rVV10 predicts that Zn substituting for Pd in PdCu3 (R-3m) (under -1% of biaxial strain in the (111) plane, 25% Zn) has an electronic density of states near the Fermi level (within about 0.4 eV) of 0.294 states/eV per atom.
PBEsol predicts that Al2Cu (P-3m1) (under +2% of biaxial strain in the (0001) plane ({111} on the underlying cubic axes)) has an electronic density of states near the Fermi level (within about 0.4 eV) of 0.299 states/eV per atom.
LDA gives a neutral C-on-N antisite (site 5 of 5) in Hf3Zr3CN5 (Cm) (36-atom cell) an electronic density of states near the Fermi level (within about 0.4 eV) of 0.264 states/eV per atom.
PBE predicts that a neutral ruthenium antisite on the copper site (Ru_Cu) in Al4CuRu (I422) (24-atom cell) has an electronic density of states near the Fermi level (within about 0.4 eV) of 0.489 states/eV per atom.
PBEsol gives Zn3InAl6 (P1) (remark: doubtful) an electronic density of states near the Fermi level (within about 0.4 eV) of 0.378 states/eV per atom.
PBE predicts that a neutral silicon vacancy (V_Si) in Li2Si (R-3m) (24-atom cell) has an electronic density of states near the Fermi level (within about 0.4 eV) of 0.258 states/eV per atom.
PBEsol gives neutral interstitial silver (Ag_i) in hcp elemental silver (P6_3/mmc) (36-atom cell) (remark: doubtful: the k-mesh, or the interpolation on it, may be too coarse) an electronic density of states near the Fermi level (within about 0.4 eV) of 0.266 states/eV per atom.
optB88-vdW predicts that S2Se2SnZr (P2/m) (remark: doubtful) has an electronic density of states near the Fermi level (within about 0.4 eV) of 0.207 states/eV per atom.